NaAuBi (space group F-43m) by r2SCAN → magnetization M 0.00 μB/atom
titanium(III) oxyfluoride (TiOF) (space group #59) by rev-vdW-DF2 → magnetization M 0.00 μB/atom